Within revPBE, FeCoNi2 (space group F-43m) is found to have a net magnetic moment of 1.41 μB/atom. Within vdW-DF-C09, FeNiB2 (space group Amm2) (+2% uniaxial strain along [010], other dimensions held) is found to have a net magnetic moment of 0.24 μB/atom.